Simulation summary

* diamond cubic Si (space group Fd-3m), Sb on Si's site next to interstitial H, charge 0, C3v symmetry: r2SCAN bond length r(H–Si) at the defect centre (64-site cell, one-point Brillouin-zone sampling) 1.557 Å, net spin magnetic moment 0 μB